First-principles data

FeAs₂(1 0 0) (Pnnm), film 15.8 angstroms in thickness
functional: MACE-MPA-0 (machine-learned potential)
specific surface energy: 1.81 J/m^2